| crystal | space group | case | functional | remark | result |
|---|---|---|---|---|---|
| alpha-quartz SiO2 | P3221 | F on O's site next to a vacancy of O | r²SCAN | the host may rearrange around F_O(0) | binding energy of the complex ((F_O–Vac_O)^{0} from F_O^{0} + Vac_O^{0}, positive if bound) 0.67 eV |
| FeReP | Pnma | (1 0 0) face, terminated by P over Fe | r²SCAN | - | half the trace of the surface stress tensor (tensile positive) 2.3 N/m |